{"formula": "InGa6P5As2", "sg": "R3m, rhombohedral", "case": "-0.75% uniaxial strain parallel to [11-20]", "xc": "PET-OMat-S (machine-learned potential)", "volume [Å³/atom]": 22.3}
{"formula": "Ca3Sb2S4Te2", "sg": "R-3m, rhombohedral", "case": "(0001) biaxial strain, ε = +0.75%", "xc": "rVV10", "energy relative to the unstrained cell [meV/atom]": 0.861, "mean in-plane stress, positive in tension [GPa]": 0.676}
{"formula": "CaHfIr", "sg": "P4/nmm", "xc": "SOGGA11", "density of states within about 0.2 eV of the Fermi level [states/eV per atom]": 1.074}
{"formula": "YAlSi", "sg": "P4/nmm", "xc": "rev-vdW-DF2", "formation energy [eV/atom]": -0.55}